Simulation summary

CoFeCl6 [P2/m] was studied in r2SCAN+rVV10, where its magnetic moment equals 0.00 μB per atom. Mg2C [Fm-3m, #225] was studied in r2SCAN+rVV10, where its magnetic moment equals 0.00 μB per atom. EuSiO3 [P212121, #19] was studied in r2SCAN meta-GGA, where its magnetic moment equals 1.40 μB per atom. Be2Ru [P4/nmm, #129] was studied in r2SCAN meta-GGA, where its magnetic moment equals 0.00 μB per atom. UAgF6 [R-3, #148] was studied in r2SCAN+U (remark: the magnetic order is undecided), where its magnetic moment equals 0.12 μB per atom. Cr2O3 [R-3, #148] was studied in PBE+U, where its magnetic moment equals 1.20 μB per atom. CoKO3 [P63/mmc, #194] was studied in r2SCAN meta-GGA, where its magnetic moment equals 0.40 μB per atom. Sn3CaI8 [R-3m, #166] was studied in r2SCAN+rVV10, where its magnetic moment equals 0.00 μB per atom. NbTbBa2O6 [I4/m, #87] was studied in DFT (PBE) (remark: 4f moments left out), where its magnetic moment equals 0.00 μB per atom. Within r2SCAN meta-GGA, In3Zr2 [P4/m, #83] is found to have a magnetic moment of 0.00 μB per atom. Within DFT (PBE), LaSb [P4/mmm, #123] is found to have a magnetic moment of 0.00 μB per atom. Cr2CaAs2 [I4/mmm, #139] was studied in r2SCAN meta-GGA, where its magnetic moment equals 0.00 μB per atom.